Cl dopant at the O site of amorphous Ga-Zn-O with cation ratio Ga:Zn = 1:2, on a fourfold-coordinated O site with Zn neighbors at 1.90, 1.92, 1.95 and 2.04 Å in the defect-free host by HISS (remark: a learned potential made the glass; not checked against measurements; one site in one model; includes a lasting rearrangement of the glass) -> reaction energy ΔE for V_O (charge 0) + ½Cl$_2$ → filled site (charge +1) with E$_F$ at the conduction band minimum (negative if favourable) -1.42 eV, reaction energy ΔE for V_O (charge +2) + ½Cl$_2$ → filled site (charge +1) with E$_F$ at the conduction band minimum (negative if favourable) -2.74 eV
F on O's site in amorphous In-Ga oxide (In:Ga = 1:1), at an O site originally bonded to Ga at 1.84 Å, Ga at 1.85 Å, In at 2.18 Å by HSE06 (relaxed in HSE06) (remark: a learned potential made the glass; not checked against measurements; one site in one model) -> reaction energy ΔE for V_O (charge 0) + ½F$_2$ → filled site (charge +1) with E$_F$ at the conduction band minimum (negative if favourable) -3.97 eV, reaction energy ΔE for V_O (charge +2) + ½F$_2$ → filled site (charge +1) with E$_F$ at the conduction band minimum (negative if favourable) -4.77 eV
F dopant at the O site of amorphous Ga-Zn-O with cation ratio Ga:Zn = 2:1, at an O site with original Ga–O bond lengths of 1.84, 1.86 and 1.89 Å by r2SCAN meta-GGA (remark: a learned potential made the glass; not checked against measurements; one site in one model) -> reaction energy ΔE for V_O (charge 0) + ½F$_2$ → filled site (charge +1) with E$_F$ at the conduction band minimum (negative if favourable) -4.21 eV, reaction energy ΔE for V_O (charge +2) + ½F$_2$ → filled site (charge +1) with E$_F$ at the conduction band minimum (negative if favourable) -4.99 eV
F dopant at the O site of amorphous In-Ga-O with cation ratio In:Ga = 3:1, 3-fold O site, pre-defect distances 1.81/1.99 Å to Ga and 2.10 Å to In by HSE06 hybrid DFT (remark: a learned potential made the glass; not checked against measurements; one site in one model) -> reaction energy ΔE for V_O (charge 0) + ½F$_2$ → filled site (charge +1) with E$_F$ at the conduction band minimum (negative if favourable) -4.33 eV, reaction energy ΔE for V_O (charge +2) + ½F$_2$ → filled site (charge +1) with E$_F$ at the conduction band minimum (negative if favourable) -3.91 eV
F dopant at the O site of amorphous Ga-Zn-O with cation ratio Ga:Zn = 5:1, at an O site with original Ga–O bond lengths of 1.87, 1.93 and 1.95 Å by HSE06 (relaxed in HSE06) (remark: a learned potential made the glass; not checked against measurements; one site in one model; includes a lasting rearrangement of the glass) -> reaction energy ΔE for V_O (charge 0) + ½F$_2$ → filled site (charge +1) with E$_F$ at the conduction band minimum (negative if favourable) -4.19 eV, reaction energy ΔE for V_O (charge +2) + ½F$_2$ → filled site (charge +1) with E$_F$ at the conduction band minimum (negative if favourable) -5.01 eV
N dopant at the O site of amorphous Ga-Zn-O with cation ratio Ga:Zn = 1:1, 3-fold O site, pre-defect distances 1.83/1.84 Å to Ga and 1.98 Å to Zn by HISS (remark: a learned potential made the glass; not checked against measurements, and a related check on crystals missed; one site in one model) -> reaction energy ΔE for V_O (charge 0) + ½N$_2$ → filled site (charge -1) with E$_F$ at the conduction band minimum (negative if favourable) -1.64 eV, reaction energy ΔE for V_O (charge +2) + ½N$_2$ → filled site (charge -1) with E$_F$ at the conduction band minimum (negative if favourable) -4.42 eV
N dopant at the O site of amorphous In-Ga-O with cation ratio In:Ga = 1:5, at an O site with original Ga–O bond lengths of 1.87, 1.91 and 1.92 Å by HSE06 (relaxed in HSE06) (remark: a learned potential made the glass; not checked against measurements, and a related check on crystals missed; one site in one model) -> reaction energy ΔE for V_O (charge 0) + ½N$_2$ → filled site (charge -1) with E$_F$ at the conduction band minimum (negative if favourable) -0.23 eV, reaction energy ΔE for V_O (charge +2) + ½N$_2$ → filled site (charge -1) with E$_F$ at the conduction band minimum (negative if favourable) 0.03 eV
fluorine incorporated in place of oxygen in the amorphous InGaZnO$_4$ network, local environment of the original O: three In–O bonds (2.06, 2.21, 2.24 Å), one Zn–O bond (2.16 Å) by HISS (remark: a learned potential made the glass; not checked against measurements; one site in one model) -> reaction energy ΔE for V_O (charge 0) + ½F$_2$ → filled site (charge +1) with E$_F$ at the conduction band minimum (negative if favourable) -4.12 eV, reaction energy ΔE for V_O (charge +2) + ½F$_2$ → filled site (charge +1) with E$_F$ at the conduction band minimum (negative if favourable) -5.88 eV
substitutional nitrogen impurity (N_O) in amorphous In-Ga-Zn-O of composition In:Ga:Zn = 5:1:3, O site, original bond lengths 1.88 Å (Ga) and 2.16, 2.18, 2.23 Å (In) by HSE06 (relaxed in HSE06) (remark: a learned potential made the glass; not checked against measurements, and a related check on crystals missed; one site in one model) -> reaction energy ΔE for V_O (charge 0) + ½N$_2$ → filled site (charge -1) with E$_F$ at the conduction band minimum (negative if favourable) 1.24 eV, reaction energy ΔE for V_O (charge +2) + ½N$_2$ → filled site (charge -1) with E$_F$ at the conduction band minimum (negative if favourable) 2.00 eV
substitutional nitrogen impurity (N_O) in amorphous In-Ga-Zn-O of composition In:Ga:Zn = 2:1:1, at the oxygen site bound to zinc at 1.99 and 2.02 Å and to indium at 2.15 and 2.17 Å prior to defect formation by HSE06 (relaxed in HSE06) (remark: a learned potential made the glass; not checked against measurements, and a related check on crystals missed; one site in one model) -> reaction energy ΔE for V_O (charge 0) + ½N$_2$ → filled site (charge -1) with E$_F$ at the conduction band minimum (negative if favourable) 0.03 eV, reaction energy ΔE for V_O (charge +2) + ½N$_2$ → filled site (charge -1) with E$_F$ at the conduction band minimum (negative if favourable) -0.59 eV
F on O's site in amorphous In-Zn oxide (In:Zn = 1:1), at an O site originally bonded to Zn at 1.96 Å, In at 2.02 Å, In at 2.14 Å by HSE06 (relaxed in HSE06) (remark: a learned potential made the glass; not checked against measurements; one site in one model) -> reaction energy ΔE for V_O (charge 0) + ½F$_2$ → filled site (charge +1) with E$_F$ at the conduction band minimum (negative if favourable) -4.51 eV, reaction energy ΔE for V_O (charge +2) + ½F$_2$ → filled site (charge +1) with E$_F$ at the conduction band minimum (negative if favourable) -4.33 eV
F dopant at the O site of amorphous In-Zn-O with cation ratio In:Zn = 2:1, site: O, original first shell: 3 In at 2.09/2.22/2.25 Å + 1 Zn at 2.47 Å by HISS (remark: a learned potential made the glass; not checked against measurements; one site in one model; includes a lasting rearrangement of the glass) -> reaction energy ΔE for V_O (charge 0) + ½F$_2$ → filled site (charge +1) with E$_F$ at the conduction band minimum (negative if favourable) -4.39 eV, reaction energy ΔE for V_O (charge +2) + ½F$_2$ → filled site (charge +1) with E$_F$ at the conduction band minimum (negative if favourable) -3.39 eV
chlorine incorporated in place of oxygen in the amorphous Ga$_2$O$_3$ network, at an O site with original Ga–O bond lengths of 1.86, 1.86 and 1.91 Å by HISS (remark: a learned potential made the glass; not checked against measurements; one site in one model) -> reaction energy ΔE for V_O (charge 0) + ½Cl$_2$ → filled site (charge +1) with E$_F$ at the conduction band minimum (negative if favourable) -0.16 eV, reaction energy ΔE for V_O (charge +2) + ½Cl$_2$ → filled site (charge +1) with E$_F$ at the conduction band minimum (negative if favourable) -3.79 eV
Cl on O's site in amorphous In2O3, at an O site originally bonded to In at 2.09 Å, In at 2.14 Å, In at 2.17 Å by HSE06 hybrid DFT (remark: a learned potential made the glass; not checked against measurements; one site in one model) -> reaction energy ΔE for V_O (charge +2) + ½Cl$_2$ → filled site (charge +1) with E$_F$ at the conduction band minimum (negative if favourable) -0.72 eV
N dopant at the O site of amorphous In-Ga-O with cation ratio In:Ga = 2:1, at the oxygen site bound to gallium at 1.92 and 1.93 Å and to indium at 2.12 and 2.17 Å prior to defect formation by HISS (remark: a learned potential made the glass; not checked against measurements, and a related check on crystals missed; one site in one model) -> reaction energy ΔE for V_O (charge 0) + ½N$_2$ → filled site (charge -1) with E$_F$ at the conduction band minimum (negative if favourable) -0.92 eV, reaction energy ΔE for V_O (charge +2) + ½N$_2$ → filled site (charge -1) with E$_F$ at the conduction band minimum (negative if favourable) -0.95 eV
substitutional nitrogen impurity (N_O) in amorphous In-Ga-Zn-O of composition In:Ga:Zn = 1:2:1, O site originally coordinated by two Ga (1.84, 1.93 Å), one In (2.10 Å) and one Zn (2.30 Å) by r2SCAN meta-GGA (remark: a learned potential made the glass; not checked against measurements, and a related check on crystals missed; one site in one model) -> reaction energy ΔE for V_O (charge 0) + ½N$_2$ → filled site (charge -1) with E$_F$ at the conduction band minimum (negative if favourable) -0.08 eV, reaction energy ΔE for V_O (charge +2) + ½N$_2$ → filled site (charge -1) with E$_F$ at the conduction band minimum (negative if favourable) -0.31 eV
N on O's site in amorphous In-Zn oxide (In:Zn = 1:5), at an O site originally bonded to Zn at 1.98 Å, Zn at 2.01 Å, In at 2.16 Å, In at 2.23 Å by HISS (remark: a learned potential made the glass; not checked against measurements, and a related check on crystals missed; one site in one model) -> reaction energy ΔE for V_O (charge 0) + ½N$_2$ → filled site (charge -1) with E$_F$ at the conduction band minimum (negative if favourable) -0.23 eV, reaction energy ΔE for V_O (charge +2) + ½N$_2$ → filled site (charge -1) with E$_F$ at the conduction band minimum (negative if favourable) -0.94 eV
substitutional fluorine impurity (F_O) in amorphous In-Ga-Zn-O of composition In:Ga:Zn = 3:2:1, host O site with Ga/Zn/In/In neighbours originally at 1.88/1.98/2.36/2.58 Å by r2SCAN meta-GGA (remark: a learned potential made the glass; not checked against measurements; one site in one model) -> reaction energy ΔE for V_O (charge 0) + ½F$_2$ → filled site (charge +1) with E$_F$ at the conduction band minimum (negative if favourable) -5.20 eV, reaction energy ΔE for V_O (charge +2) + ½F$_2$ → filled site (charge +1) with E$_F$ at the conduction band minimum (negative if favourable) -4.86 eV
substitutional chlorine impurity (Cl_O) in amorphous In-Ga-Zn-O of composition In:Ga:Zn = 1:3:2, 3-fold O site, pre-defect distances 1.82/1.88 Å to Ga and 1.94 Å to Zn by HSE06 (relaxed in HSE06) (remark: a learned potential made the glass; not checked against measurements; one site in one model) -> reaction energy ΔE for V_O (charge 0) + ½Cl$_2$ → filled site (charge +1) with E$_F$ at the conduction band minimum (negative if favourable) -1.19 eV, reaction energy ΔE for V_O (charge +2) + ½Cl$_2$ → filled site (charge +1) with E$_F$ at the conduction band minimum (negative if favourable) -2.59 eV
F on O's site in amorphous In-Zn oxide (In:Zn = 5:1), at an O site originally bonded to In at 2.08 Å, In at 2.13 Å, In at 2.17 Å, In at 2.27 Å by HSE06 hybrid DFT (remark: a learned potential made the glass; not checked against measurements; one site in one model; includes a lasting rearrangement of the glass) -> reaction energy ΔE for V_O (charge 0) + ½F$_2$ → filled site (charge +1) with E$_F$ at the conduction band minimum (negative if favourable) -4.89 eV, reaction energy ΔE for V_O (charge +2) + ½F$_2$ → filled site (charge +1) with E$_F$ at the conduction band minimum (negative if favourable) -4.07 eV
substitutional nitrogen impurity (N_O) in amorphous In-Ga-Zn-O of composition In:Ga:Zn = 1:4:1, first shell of the O site before the defect is introduced: Ga at 1.91 Å, Zn at 1.92 Å, In at 2.44 Å by HISS (remark: a learned potential made the glass; not checked against measurements, and a related check on crystals missed; one site in one model) -> reaction energy ΔE for V_O (charge 0) + ½N$_2$ → filled site (charge -1) with E$_F$ at the conduction band minimum (negative if favourable) -1.26 eV, reaction energy ΔE for V_O (charge +2) + ½N$_2$ → filled site (charge -1) with E$_F$ at the conduction band minimum (negative if favourable) -1.51 eV
Cl dopant at the O site of amorphous In-Ga-O with cation ratio In:Ga = 1:2, oxygen position formerly bound to one gallium (1.83 Å) and two indium atoms (2.06, 2.15 Å) by DD-PBE0 (remark: a learned potential made the glass; not checked against measurements; one site in one model) -> reaction energy ΔE for V_O (charge 0) + ½Cl$_2$ → filled site (charge +1) with E$_F$ at the conduction band minimum (negative if favourable) -0.61 eV, reaction energy ΔE for V_O (charge +2) + ½Cl$_2$ → filled site (charge +1) with E$_F$ at the conduction band minimum (negative if favourable) -1.82 eV
substitutional chlorine impurity (Cl_O) in amorphous In-Ga-Zn-O of composition In:Ga:Zn = 3:1:1, O site, original bond lengths 1.87 Å (Ga) and 2.18, 2.25, 2.30 Å (In) by HISS (remark: a learned potential made the glass; not checked against measurements; one site in one model) -> reaction energy ΔE for V_O (charge 0) + ½Cl$_2$ → filled site (charge +1) with E$_F$ at the conduction band minimum (negative if favourable) -0.97 eV, reaction energy ΔE for V_O (charge +2) + ½Cl$_2$ → filled site (charge +1) with E$_F$ at the conduction band minimum (negative if favourable) -2.01 eV
Cl on O's site in amorphous In-Ga-Zn oxide (In:Ga:Zn = 1:3:6), at an O site originally bonded to Ga at 1.83 Å, Zn at 1.94 Å, Zn at 1.94 Å, Zn at 2.40 Å by HSE06 (relaxed in HSE06) (remark: a learned potential made the glass; not checked against measurements; one site in one model) -> reaction energy ΔE for V_O (charge 0) + ½Cl$_2$ → filled site (charge +1) with E$_F$ at the conduction band minimum (negative if favourable) -1.04 eV, reaction energy ΔE for V_O (charge +2) + ½Cl$_2$ → filled site (charge +1) with E$_F$ at the conduction band minimum (negative if favourable) -1.63 eV
substitutional chlorine impurity (Cl_O) in amorphous In-Ga-Zn-O of composition In:Ga:Zn = 5:1:6, oxygen position formerly bound to one gallium (1.82 Å) and two indium atoms (2.13, 2.19 Å) by r2SCAN meta-GGA (remark: a learned potential made the glass; not checked against measurements; one site in one model) -> reaction energy ΔE for V_O (charge 0) + ½Cl$_2$ → filled site (charge +1) with E$_F$ at the conduction band minimum (negative if favourable) -2.44 eV, reaction energy ΔE for V_O (charge +2) + ½Cl$_2$ → filled site (charge +1) with E$_F$ at the conduction band minimum (negative if favourable) -1.17 eV
substitutional chlorine impurity (Cl_O) in amorphous In-Ga-Zn-O of composition In:Ga:Zn = 2:3:1, 3-fold O site, pre-defect distances 1.84/1.87 Å to Ga and 2.07 Å to In by HSE06 (relaxed in HSE06) (remark: a learned potential made the glass; not checked against measurements; one site in one model; the glass itself moved as HSE06 relaxed it) -> reaction energy ΔE for V_O (charge 0) + ½Cl$_2$ → filled site (charge +1) with E$_F$ at the conduction band minimum (negative if favourable) -0.74 eV, reaction energy ΔE for V_O (charge +2) + ½Cl$_2$ → filled site (charge +1) with E$_F$ at the conduction band minimum (negative if favourable) -2.44 eV
substitutional nitrogen impurity (N_O) in amorphous In-Ga-Zn-O of composition In:Ga:Zn = 3:1:2, 3-fold O site, pre-defect distances 1.93/1.94 Å to Zn and 2.05 Å to In by DD-PBE0 (remark: a learned potential made the glass; not checked against measurements, and a related check on crystals missed; one site in one model) -> reaction energy ΔE for V_O (charge 0) + ½N$_2$ → filled site (charge -1) with E$_F$ at the conduction band minimum (negative if favourable) 0.67 eV, reaction energy ΔE for V_O (charge +2) + ½N$_2$ → filled site (charge -1) with E$_F$ at the conduction band minimum (negative if favourable) -0.22 eV